First-principles data

ZrPt8 (I4/mmm) by LDA -> electronic DOS in a window of about ±0.2 eV centered on the Fermi energy 0.941 states/eV per atom
C10H6As4Se4 (Fmmm) by r2SCAN+D3(BJ) -> theoretical density 2.965 g/cm^3, nearest-neighbor distance averaged over all atoms 1.448 angstrom, lattice parameter a 7.320 angstrom, cell length b 10.70 angstrom, lattice constant c 21.22 angstrom, average first-shell bond length around the Se site 1.470 angstrom
D019 MoCo3 by mBEEF -> calculated band-gap energy 0.0 eV
InSbTe2 (P4/mmm) by GGA-PBEsol (remark: doubtful) -> ν_VRH 0.374, longitudinal acoustic velocity (polycrystalline average) 3.233 km s⁻¹, shear sound speed (polycrystalline) 1.451 km s⁻¹, Debye temperature (elastic) 157.0 K
CdAl4Sb4Se (R3m) by r²SCAN -> cell volume per atom 29 A^3/atom
ZrPtSi (Pnma) by AM05 (remark: doubtful: it includes the strain energy of another functional's geometry) -> heat of formation -1.3 eV atom⁻¹
Zr5In2Cd (I4/mmm) by TM -> electronic DOS in a window of about ±0.2 eV centered on the Fermi energy 0.849 states/eV per atom
LiCdI3 (C2/m) by PBEsol+D3(BJ) -> calculated band-gap energy 2.5 eV
Sc5PTe4 (Immm) by PET-MAD-S 1.6 (machine-learned potential) -> cell volume per atom 24 A^3/atom
Ni3Au4 (I4/mmm), +2.4% uniaxial strain along [100] by GGA-PBEsol -> lattice constant c 23.88 angstrom, theoretical density 16.13 g/cm^3, nearest-neighbor distance averaged over all atoms 2.552 angstrom, shortest Au–neighbor distance in the first coordination shell 2.618 angstrom, mean transverse normal strain -1.110 %
VW2Se4Te2 (P3m1), on the lattice of TaW2Se4Te2 by r2SCAN+rVV10 -> magnetization M 0.1 μ_B/atom
Mg2Sb2O7 (C2/m) by AK13 -> ⟨ε_∞⟩ 3.027, n_∞ (orientational average) 1.740